First-principles data

Cs$_2$InCrBr$_6$ (Fm$\bar{3}$m), $\mathrm{V_{Br}}^{×}$ center, 30-atom cell, from the pure elements
functional: DFT-HSE06
remark: not the ground state
defect formation energy: 1.27 eV

Ta$_3$GaC$_2$ (P6$_3$/mmc), $\mathrm{V_{Ga}}^{×}$ center, 48-atom cell, from the pure elements
functional: DFT-HSE06
remark: doubtful: it includes the strain energy of another functional's geometry
defect formation energy: 3.20 eV

CaPtP (Pmc21), neutral P vacancy (site 2 of 2), 24-atom cell, from the pure elements
functional: r²SCAN-L
remark: doubtful: it includes the strain energy of another functional's geometry
defect formation energy: 2.74 eV

Ba$_2$MnZn$_2$As$_2$O$_2$ (I4/mmm), $\mathrm{Ba_{Mn}}^{×}$ center, 36-atom cell, from the pure elements
functional: DFT-PBEsol
defect formation energy: -1.35 eV

Sn2Se3 (Cc), neutral Se vacancy (site 2 of 3), 30-atom cell, Se-rich
functional: DFT (LDA)
remark: doubtful: it includes the strain energy of another functional's geometry
defect formation energy: 0.93 eV

HfCoPtIn (R3m), $\mathrm{V_{In}}^{×}$ center, 32-atom cell, from the pure elements
functional: DFT-HSE06
remark: doubtful: it includes the strain energy of another functional's geometry
defect formation energy: 3.54 eV

Pt$_2$CuAl$_6$ (Immm), $\mathrm{Al_{Cu}}^{×}$ center, 36-atom cell, from the pure elements
functional: DFT-PBEsol
defect formation energy: 0.78 eV

FeCo8S8 (Fm-3m), neutral Co-on-S antisite (5-fold site), 34-atom cell, from the pure elements
functional: DFT-PBEsol
defect formation energy: 5.21 eV